When Y3GaO (space group Pnma, no. 62) is calculated with r2SCAN, the formation energy is -1.55 eV/atom.